DFT results

r2SCAN gives the (101) surface of Nb2AuSn (I4/mmm) (ending in half a plane of Sn over Nb) a surface energy of 1.9 J/m^2.

r2SCAN+rVV10 with HSE06 band edges gives a V_{Zn} center in kesterite Cu2ZnGeTe4 a (0/-) defect level above the top of the valence band of 0.02 eV, a (0/-) defect level below the bottom of the conduction band of 0.53 eV, a (-/2-) defect level above the top of the valence band of 0.08 eV and a (-/2-) defect level below the bottom of the conduction band of 0.46 eV.

r2SCAN predicts that tetragonal U2PtC2 (I4/mmm) has an E_form of -0.5 eV/atom.

r2SCAN predicts that the rhombohedral Ge2TeSe(10-11) surface (R-3m) (terminated by a half layer of Se, with Ge beneath, from the bulk band edges) has a conduction band minimum below the vacuum level of 4.1 eV.

r2SCAN gives LiV2O4 (Fd-3m) a shortest Li–O bond length of 1.93 angstrom and a shortest V–O bond length of 1.97 angstrom.

r2SCAN gives a random alloy of Hf0.75Mg0.25B2 (P6/mmm) a mean separation between nearest-neighbor hafnium and boron atoms of 2.51 angstrom and a mean separation between nearest-neighbor magnesium and boron atoms of 2.51 angstrom.

r2SCAN+rVV10 with HSE06 band edges predicts that a N_{S} center in 1T-tin(IV) sulfide (under the most favorable growth conditions for the defect) (remark: further charges may be stable) has a charge-state +3 formation energy (E_F at the VB maximum) of 0.84 eV, a charge-state +2 formation energy (E_F at the VB maximum) of 2.25 eV, a charge-state +1 formation energy (E_F at the VB maximum) of 2.44 eV, a charge-state 0 formation energy (E_F at the VB maximum) of 3.21 eV and a charge-state -1 formation energy (E_F at the VB maximum) of 4.48 eV.

r2SCAN with HSE06 band edges predicts that a F_{Te} center in cubic IrSbTe (P213) (under the most favorable growth conditions for the defect) (remark: further charges may be stable) has a charge-state +1 formation energy (E_F at the VB maximum) of 1.50 eV and a charge-state 0 formation energy (E_F at the VB maximum) of 2.74 eV.